At the RPBE//r2SCAN+rVV10 level, the reaction NH3(g) → N(surface) + 3/2 H2(g) on bare Cu(100) following nitrogen adsorption, 1.0 × 10¹⁴ cm⁻² N added (simulation cell with a 1.01 nm² cross-section parallel to the surface) (remark: r2SCAN+rVV10 missed its lab check) shows an average reaction energy from zero to this coverage of 1.79 eV. According to r2SCAN+rVV10, the reaction F(g) → F(surface) on TiN(111), with a full layer of O in the places of the next N, after adsorbing 19.4 F per nm² (simulation cell with a 0.93 nm² cross-section parallel to the surface) (remark: not checked against measurements; a rebuilt layer, which a real surface needn't reach) has an average reaction energy from zero to this coverage of -4.47 eV. According to HSE06//r2SCAN+rVV10, the reaction H(surface) + 1/2 Cl2(g) → Cl(surface) + 1/2 H2(g) on H-passivated Si(111) (one H per top Si atom) in which 2.6 H/nm² have been swapped for Cl (simulation cell with a 1.15 nm² cross-section parallel to the surface) (remark: r2SCAN+rVV10 missed its lab check on metals) has an average reaction energy from zero to this coverage of -1.64 eV. According to HSE06//r2SCAN+rVV10, the reaction O(surface) + F2(g) → 2 F(surface) + 1/2 O2(g) on initially bare α-MoO3(010), after replacing 1.5 O per nm² by 2 F each (1.29 nm² cell) (remark: not checked against measurements; the slab may be too thin) has an average reaction energy from zero to this coverage of -3.25 eV.